1. AsInPd5 (P4/mmm, tetragonal), crystal structure from r2SCAN: r2SCAN+SOC ballistic conductance per area (across the (001) plane) 0.266 ×10¹⁵ S/m², ballistic conductance per area (across the (100) plane) 0.204 ×10¹⁵ S/m², ballistic conductance per area (across the (110) plane) 0.216 ×10¹⁵ S/m², ballistic conductance per area (across the (101) plane) 0.223 ×10¹⁵ S/m², ballistic conductance per area (across the (111) plane) 0.220 ×10¹⁵ S/m²
2. Cu4InMg (F-43m, cubic): TASK (remark: not checked against measurements) ballistic conductance per area (across the (001) plane) 0.826 ×10¹⁵ S/m², ballistic conductance per area (across the (110) plane) 0.871 ×10¹⁵ S/m², ballistic conductance per area (across the (111) plane) 0.835 ×10¹⁵ S/m², ballistic conductance per area (mean over all planes) 0.852 ×10¹⁵ S/m²
3. Pd4S (P-421c), r2SCAN structure: r2SCAN ballistic conductance per area (across the (001) plane) 0.252 ×10¹⁵ S/m², ballistic conductance per area (across the (100) plane) 0.380 ×10¹⁵ S/m², ballistic conductance per area (across the (110) plane) 0.401 ×10¹⁵ S/m², ballistic conductance per area (across the (101) plane) 0.346 ×10¹⁵ S/m², ballistic conductance per area (across the (111) plane) 0.370 ×10¹⁵ S/m²
4. β-Ge2Mo (I4/mmm, tetragonal), crystal structure from r2SCAN: PBEsol ballistic conductance per area (across the (001) plane) 0.230 ×10¹⁵ S/m², ballistic conductance per area (across the (100) plane) 0.154 ×10¹⁵ S/m², ballistic conductance per area (across the (110) plane) 0.150 ×10¹⁵ S/m², ballistic conductance per area (across the (101) plane) 0.183 ×10¹⁵ S/m², ballistic conductance per area (across the (111) plane) 0.169 ×10¹⁵ S/m²
5. La3Te4 (I-43d), r2SCAN structure: r2SCAN (remark: without dispersion, so weakly bound layers or chains may lie too far apart) ballistic conductance per area (across the (001) plane) 0.247 ×10¹⁵ S/m², ballistic conductance per area (across the (110) plane) 0.251 ×10¹⁵ S/m², ballistic conductance per area (across the (111) plane) 0.263 ×10¹⁵ S/m²
6. AlAuLa (Pnma, orthorhombic), r2SCAN-relaxed structure, b < c < a: LAK ballistic conductance per area (across the (111) plane) 0.419 ×10¹⁵ S/m²
7. Ga12PtY4 (Im-3m, cubic), crystal structure from r2SCAN: PBEsol ballistic conductance per area (across the (001) plane) 0.280 ×10¹⁵ S/m², ballistic conductance per area (across the (110) plane) 0.277 ×10¹⁵ S/m², ballistic conductance per area (across the (111) plane) 0.281 ×10¹⁵ S/m²
8. Al2Ti (Cmmm), with the a axis shorter than b: LAK (remark: not checked against measurements) ballistic conductance per area (across the (001) plane) 0.330 ×10¹⁵ S/m², ballistic conductance per area (across the (100) plane) 0.472 ×10¹⁵ S/m², ballistic conductance per area (across the (010) plane) 0.399 ×10¹⁵ S/m², ballistic conductance per area (across the (110) plane) 0.458 ×10¹⁵ S/m², ballistic conductance per area (across the (101) plane) 0.422 ×10¹⁵ S/m², ballistic conductance per area (across the (011) plane) 0.338 ×10¹⁵ S/m²
9. Ga-I, r2SCAN-relaxed structure, a < c < b: r2SCAN ballistic conductance per area (across the (001) plane) 0.338 ×10¹⁵ S/m², ballistic conductance per area (across the (100) plane) 0.577 ×10¹⁵ S/m², ballistic conductance per area (across the (010) plane) 0.191 ×10¹⁵ S/m², ballistic conductance per area (across the (110) plane) 0.519 ×10¹⁵ S/m², ballistic conductance per area (across the (101) plane) 0.484 ×10¹⁵ S/m², ballistic conductance per area (across the (011) plane) 0.307 ×10¹⁵ S/m²
10. InSe2Ta (P-6m2, hexagonal), crystal structure from r2SCAN: r2SCAN+SOC (remark: the lattice has imaginary phonons at 295 K in one or more functionals) ballistic conductance per area (across the (0001) plane) 0.218 ×10¹⁵ S/m², ballistic conductance per area (across the (10-10) plane) 0.356 ×10¹⁵ S/m², ballistic conductance per area (across the (11-20) plane) 0.356 ×10¹⁵ S/m², ballistic conductance per area (across the (10-11) plane) 0.361 ×10¹⁵ S/m²
11. Ru2Si (Pnma, orthorhombic): HSE06 (remark: not checked against measurements) ballistic conductance per area (across the (001) plane) 0.522 ×10¹⁵ S/m², ballistic conductance per area (across the (100) plane) 0.440 ×10¹⁵ S/m², ballistic conductance per area (across the (010) plane) 0.761 ×10¹⁵ S/m², ballistic conductance per area (across the (110) plane) 0.652 ×10¹⁵ S/m², ballistic conductance per area (across the (101) plane) 0.500 ×10¹⁵ S/m², ballistic conductance per area (across the (011) plane) 0.710 ×10¹⁵ S/m²
12. Ga3Rh (Cmcm, orthorhombic), r2SCAN-relaxed structure, a < c < b: r2SCAN+SOC ballistic conductance per area (across the (001) plane) 0.491 ×10¹⁵ S/m², ballistic conductance per area (across the (100) plane) 0.372 ×10¹⁵ S/m², ballistic conductance per area (across the (010) plane) 0.495 ×10¹⁵ S/m², ballistic conductance per area (across the (110) plane) 0.409 ×10¹⁵ S/m², ballistic conductance per area (across the (101) plane) 0.402 ×10¹⁵ S/m², ballistic conductance per area (across the (011) plane) 0.476 ×10¹⁵ S/m²